At the ωB97M-V//ωB97X-D3(BJ) level, gaseous GeMeCl2 (name: dichloro(methyl)germanium) shows a Ge 4p character of the excess-electron orbital in the relaxed anion of 34 %, a Ge 4s character of the excess-electron orbital in the relaxed anion of 23 %, a Cl 3p character of the excess-electron orbital in the relaxed anion of 21 %, a C 2p character of the excess-electron orbital in the relaxed anion of 14 % and a r$_{rms}$ of the extra electron's orbital in the relaxed anion of 2.0 Å.
At the ωB97M-V//ωB97X-D3(BJ) level, gaseous GeH(NMe2) (name: (dimethylamido)hydridogermanium) shows a Ge 4p character of the excess-electron orbital in the relaxed anion of 87 %, a N 2p character of the excess-electron orbital in the relaxed anion of 8 %, a proportion of the added electron's orbital lying outside the occupied shells of the free atoms at the optimized anion geometry of 4 % and a r$_{rms}$ of the extra electron's orbital in the relaxed anion of 2.3 Å.
According to ωB97M-V//ωB97X-D3(BJ), gaseous Ge(vinyl)2 (name: divinylgermanium) has a Ge 4p character of the excess-electron orbital in the relaxed anion of 69 %, a C 2p character of the excess-electron orbital in the relaxed anion of 30 % and a r$_{rms}$ of the extra electron's orbital in the relaxed anion of 2.3 Å.
According to ωB97M-V//ωB97X-D3(BJ), gaseous GeHCl2 (name: dichlorogermyl radical) has a Ge 4p character of the excess-electron orbital in the relaxed anion of 38 %, a Cl 3p character of the excess-electron orbital in the relaxed anion of 26 %, a Ge 4s character of the excess-electron orbital in the relaxed anion of 21 %, a H 1s character of the excess-electron orbital in the relaxed anion of 13 % and a r$_{rms}$ of the extra electron's orbital in the relaxed anion of 2.0 Å.
At the ωB97M-V//ωB97X-D3(BJ) level, gaseous GeH3(OH) (name: hydroxygermane) (remark: the ion is at best metastable) shows a Ge 4p character of the excess-electron orbital in the relaxed anion of 48 %, an O 2p character of the excess-electron orbital in the relaxed anion of 15 %, a H 1s character of the excess-electron orbital in the relaxed anion of 14 %, a Ge 4s character of the excess-electron orbital in the relaxed anion of 14 %, a proportion of the added electron's orbital lying outside the occupied shells of the free atoms at the optimized anion geometry of 7 % and a r$_{rms}$ of the extra electron's orbital in the relaxed anion of 2.3 Å.